{"formula": "MnWO4", "sg": "P2/c", "xc": "r²SCAN", "stabilisation energy of spiral magnetic order with respect to the lowest-energy collinear order [meV per magnetic atom]": 0.0, "spin rotation per unit length along the spiral propagation direction [° per nm]": 0, "departure from collinearity between the closest mutually rotated neighbouring moments in the spiral [degrees]": 0.00, "fraction of the spin-twist energy cost canceled by competing exchange interactions [%]": 40}
{"formula": "calcite-type FeBO3", "xc": "r2SCAN+U", "stabilisation energy of spiral magnetic order with respect to the lowest-energy collinear order [meV per magnetic atom]": 0.0, "fraction of the spin-twist energy cost canceled by competing exchange interactions [%]": 15, "departure from collinearity between the closest mutually rotated neighbouring moments in the spiral [degrees]": 0.00, "spin rotation per unit length along the spiral propagation direction [° per nm]": 0}
{"formula": "MgFe2O(PO4)2", "sg": "Pnma", "xc": "r2SCAN+U", "stabilisation energy of spiral magnetic order with respect to the lowest-energy collinear order [meV per magnetic atom]": 1.3, "pitch length of the magnetic spiral [angstrom]": 20, "departure from collinearity between the closest mutually rotated neighbouring moments in the spiral [degrees]": 56, "spin rotation per unit length along the spiral propagation direction [° per nm]": 180}
{"formula": "orthorhombic CuGeO3", "sg": "Pmma", "xc": "r2SCAN+U+rVV10", "stabilisation energy of spiral magnetic order with respect to the lowest-energy collinear order [meV per magnetic atom]": 0.0, "fraction of the spin-twist energy cost canceled by competing exchange interactions [%]": 60, "departure from collinearity between the closest mutually rotated neighbouring moments in the spiral [degrees]": 0.00, "spin rotation per unit length along the spiral propagation direction [° per nm]": 0}